DFT results

PET-OMat-S (machine-learned potential) predicts that Cd1 Se8 W2 Zn1 (P2, #3) has a formation energy from the elements of -0.17 eV per atom.